DFT results

## EuCuP2O7 in P-1
r2SCAN results
magnetic moment at the Eu site: 6.42 Bohr magnetons
magnetic moment at the Cu site: -0.47 Bohr magnetons

## K2InPuF8 in I-4m2
r2SCAN results
magnetic moment at the Pu site: 4.45 Bohr magnetons

## orthorhombic MnZr$_{3}$B$_{7}$ in Cmcm
r2SCAN results
magnetic moment at the Mn site: 1.81 Bohr magnetons

## triclinic CoNb$_{3}$P$_{6}$O$_{24}$ in P1
r2SCAN+U results
magnetic moment at the Co site: 3.14 Bohr magnetons

## CoNiAl2 in P4/mmm
r2SCAN results
magnetic moment at the Co site: 0.99 Bohr magnetons
magnetic moment at the Ni site: 0.20 Bohr magnetons

## Fe6GeSi in P4/mmm
r2SCAN results
magnetic moment at the Ge site: -0.07 Bohr magnetons
magnetic moment at the Si site: -0.09 Bohr magnetons

## monoclinic MnH₂Te₂ in C2/m
r2SCAN+rVV10 results
magnetic moment at the Mn site: 3.54 Bohr magnetons
magnetic moment at the Te site: -0.18 Bohr magnetons

## trigonal AmAlTeO$_{6}$ in P$\bar{3}$1c
r2SCAN results
magnetic moment at the Am site: 5.50 Bohr magnetons

## TlInNpCl6 in P42nm
r2SCAN+U results
magnetic moment at the Np site: 2.89 Bohr magnetons

## tetragonal Pd$_{4}$TiLa$_{2}$Sb$_{3}$ in P$\bar{4}$m2
r2SCAN results
magnetic moment at the La site: 0.04 Bohr magnetons
magnetic moment at the Ti site: 0.80 Bohr magnetons

## monoclinic EuRbCs$_{2}$F$_{6}$ in P2$_{1}$/c
r2SCAN results
magnetic moment at the Eu site: 5.87 Bohr magnetons

## cubic Cr$_{2}$AuSe$_{4}$ in Fd$\bar{3}$m
r2SCAN results
magnetic moment at the Au site: -0.11 Bohr magnetons
magnetic moment at the Cr site: 2.90 Bohr magnetons
magnetic moment at the Se site: -0.16 Bohr magnetons

## orthorhombic IrNi$_{3}$ in Pmmn
r2SCAN results
magnetic moment at the Ir site: 0.95 Bohr magnetons

## orthorhombic NpPb$_{2}$TlCl$_{8}$ in Pmmm
r2SCAN+rVV10 results
magnetic moment at the Np site: 3.75 Bohr magnetons

## rhombohedral Pa$_{3}$Li$_{4}$NaSe$_{8}$ in R$\bar{3}$m
r2SCAN results
magnetic moment at the Pa site: 1.11 Bohr magnetons

## orthorhombic FeVTa in Imma
r2SCAN results
magnetic moment at the Ta site: 0.05 Bohr magnetons
magnetic moment at the V site: -0.35 Bohr magnetons
magnetic moment at the Fe site: 2.00 Bohr magnetons